First-principles data

At the r²SCAN level, a neutral Ne interstitial in PtSe [P42/m] (32-atom cell) shows a theoretical widest gap near the Fermi level of 0.226 eV and a theoretical gap between filled and empty levels of 0.226 eV. According to r²SCAN+D4, a neutral Au vacancy (site 2 of 3) in Au6Si [P4/mmm] (28-atom cell, Si-rich) has a defect formation energy of 0.51 eV. According to rMS-RPBEl, a Sc-on-Y substitution in YRhSb (yttrium rhodium antimonide) [No. 216] (1-in-8 replacement) (remark: doubtful: it includes the strain energy of another functional's geometry) has a substitution energy of 0.04 eV. At the r²SCAN level, a (100) slab of intermetallic Pd2Au3In2 (approximately 9 Å thick, indexed in the ordered unit cell, with Ag on the outermost Pd sites) (remark: doubtful) shows a density of states within about 0.2 eV of the Fermi level of 0.364 states/eV per atom. At the HSE06+D3(BJ) level, Sb substituting for Se (site 7 of 7) in Hf3ZrSSe7 [P3m1] (1 in 21) (remark: doubtful: it includes the strain energy of another functional's geometry) shows a substitution energy of 3.01 eV. At the HSE06 level, SrMgGaGe2 (strontium magnesium gallium germanide) [No. 119] (remark: doubtful: it includes the strain energy of another functional's geometry) shows an energy of formation of -0.39 eV per atom. At the PBEsol level, an Al-on-Ge substitution in a sheet of GeO (25% Al doping) (remark: doubtful) shows an ionization potential of 3.79 eV. According to PBEsol, an intermetallic ScZr2Fe(100) slab [No. 62] (9.4 Å thick film) has a density of states within about 0.2 eV of the Fermi level of 1.245 states/eV per atom.